DFT results

Compound	Space group	System	measured	Theory	Remark	Result
radium calcium arsenide RaCa$_{2}$As$_{2}$	P$\bar{3}$m1	-	-	HSE06 hybrid DFT	-	E$_{form}$ -1.27 eV atom⁻¹
MgH$_{2}$OCl$_{2}$	Pnma	-	formation enthalpy -231.15 kcal/mol	HSE06 hybrid DFT	-	E$_{form}$ -1.58 eV atom⁻¹
Ta$_{3}$Mo$_{3}$CN$_{5}$	P2	-	-	DFT (PBEsol)	-	V/N 10.3 Å3/atom
calcium vanadium boride CaVB$_{4}$	P6/mmm	Ti-on-vanadium substitution (Ti$_\text{V}$), 1/4 substitution	-	DFT (PBEsol)	-	energy of substitution -0.79 eV
Sn$_{3}$Ge$_{6}$Si	Cm	Sb-on-Sn substitution (Sb$_\text{Sn}$) (site 1 of 3), 1/9 substitution	-	DFT-LDA	-	DOS within ~0.4 eV of E$_{F}$ 0.182 states/eV per atom
RbMgBi	P4/nmm	(100) surface, 7.4 Å film	-	HISS	-	valence band maximum below the vacuum level 3.76 eV
lanthanum palladium phosphide La$_{2}$Pd$_{4}$P$_{3}$	I$\bar{4}$m2	-	-	MACE-MPA-0 (machine-learned potential)	-	frequency of the lowest Γ-point optical mode (negative values denote imaginary frequencies) 56.87 cm-1
scandium ruthenium germanide Sc$_{6}$RuGe$_{2}$	P$\bar{6}$2m	-	-	PET-MAD-S 1.6 (machine-learned potential)	-	Hill shear modulus 38.72 GPa; E$_{Hill}$ 99.49 GPa; C$_{11}$ 127.7 GPa; C$_{12}$ 53.27 GPa; C$_{13}$ 59.44 GPa; C$_{33}$ 97.34 GPa
Ca2Mg3Y	P4/mmm	-	-	HSE06 hybrid DFT	-	computed band gap 0.00 eV
La2OSe2	Cmcm	-	-	r2SCAN meta-GGA	-	V/N 24.9 Å3/atom
HgBiAs	R3m	(11-20) surface, 8.0 Å film	-	PET-OMAD-S (machine-learned potential)	-	specific surface energy 0.29 J/m2
W$_{2}$MoS$_{4}$Te$_{2}$	Cm	2D slab, 1 monolayer	-	HSE06+D3	-	computed band gap 2.07 eV
Sn2Ge3Se2Te3	R3m	-	-	MACE-MPA-0 (machine-learned potential)	-	C$_{44}$ 7.91 GPa; ν$_{VRH}$ 0.325; polycrystalline longitudinal elastic wave velocity v$_{l}$ 2.594 km/s; speed of sound (shear waves, polycrystal) 1.320 km/s; Debye temperature from elastic wave velocities 144.2 K
LaAu2GaSn	P4/nmm	(100) surface, 6.8 Å film	-	HISS+SOC	doubtful: it includes the strain energy of another functional's geometry	specific surface energy 1.13 J/m2
In$_{3}$Al$_{3}$As$_{4}$Sb$_{2}$	Cm	Sn-on-In substitution (Sn$_\text{In}$) (next to 2 As and 2 Sb), 1/9 substitution	-	r2SCAN meta-GGA	-	lattice parameter a 15.86 angstrom; unit-cell edge length b 4.259 angstrom; c-axis length 10.28 angstrom; doped-site bond distance d$_{avg}$, averaged over the 4 nearest neighbours 2.731 angstrom; volume change per atom 0.726 %
In$_{6}$N$_{4}$PAs	P3m1	C-on-N substitution (C$_\text{N}$) (site 3 of 4), 1/12 substitution	-	LAK	-	computed HOMO-LUMO gap 0.000 eV
SnSiGe$_{2}$	R3m	Ga-on-Sn substitution (Ga$_\text{Sn}$) (site 2 of 2), 1/8 substitution	-	DFT (PBEsol)	-	lattice parameter a 4.085 angstrom; c-axis length 40.58 angstrom; doped-site bond distance d$_{avg}$, averaged over the 4 nearest neighbours 2.480 angstrom; volume change per atom -1.651 %
FeCoZn	-	(110) film, about 10 Å thick, with Ni for the outermost Co	-	HSE06 hybrid DFT	-	computed band gap 0.00 eV
titanium tungsten molybdenum selenide Ti$_{2}$WMoSe$_{8}$	Imm2	As-on-Se substitution (As$_\text{Se}$) (site 3 of 4), 1/16 substitution	-	r²SCAN+D3(BJ)	-	energy of substitution 1.94 eV
ZrS2	P21/m	(100) surface, 19.2 Å film	-	HISS	-	computed smallest direct gap 2.456 eV
ZrV2Ga4	I4/mmm	-	-	DFT (PBEsol)	-	V/N 15.0 Å3/atom
iridium indium oxide IrInO$_{4}$	I4$_{1}$md	neutral vacant Ir site (Va$_\text{Ir}$), 24-atom cell, chemical potentials of the pure elements	-	TM	doubtful: it includes the strain energy of another functional's geometry	defect formation enthalpy ΔH$_{f}$ 5.69 eV
GaB2P2Sb	P3m1	Ge substituting for P (next to 3 B and 1 Ga), 1 in 8	-	r2SCAN meta-GGA	-	computed widest DOS gap near the Fermi level E$_{F}$ 0.428 eV; computed HOMO-LUMO gap 0.000 eV
GdTaO4	P2/c	Mo substituting for Ta, 12.5% Mo	-	r2SCAN meta-GGA	-	total spin moment m$_{s}$ of the cell 57 Bohr magnetons; largest single-site spin moment (m$_{max}$) 6.933 Bohr magnetons